Simulation summary

Calculations on Au2MoNb2 (space group I4/mmm) with r²SCAN yield a V/N of 17.1 A^3/atom.

With r²SCAN+rVV10, we obtain for α-PbF2 (space group Pnma) a density of 8.72 g/cm³, a formation energy with respect to competing phases of -187 meV/atom and a cohesive energy per atom of 4.22 eV/atom. Experiment gives PbF2 (Pnma) a density of 8.37 g/cm³ (α, PbCl2 type, X-ray) and a cohesive energy of 244.2 kcal/mol (PbCl2 type).

Calculations on titanium diphosphide (space group C2/m) with PBEsol yield a density of 4.05 g/cm³ and a D(EF) of 0.50 per eV per atom. Measurements on TiP2 (phase not stated) find a density of 4.272 g/cm³ (X-ray).

Calculations on TaAcO4 (space group C2/c) with r²SCAN yield a density of 8.80 g/cm³, a formation energy with respect to competing phases of 25 meV/atom and a cohesive energy per atom of 7.31 eV/atom.

With r²SCAN+rVV10, we obtain for Sc2HfHg3C2 (space group P-3m1) a V/N of 17.6 A^3/atom.

With DD-r²SCANH with spin-orbit coupling, we obtain for PdNa2H4 (space group I4/mmm) a DD-r2SCANH minimum direct gap minus fundamental gap of 0.07 eV.

Calculations on Y2PoS (space group R-3m) with PBEsol yield a V/N of 25.1 A^3/atom.

With r²SCAN, we obtain for AlBe2Th2Si (space group P-6m2) a V/N of 20.1 A^3/atom.